| Formula | Symmetry | Method | Speed of sound (shear waves, polycrystal) [km/s] | Debye temperature from elastic constants [K] |
|---|---|---|---|---|
| Mg$_2$SnCdS$_4$ | C2/m | DFT (PBEsol) | 3.002 | 368.9 |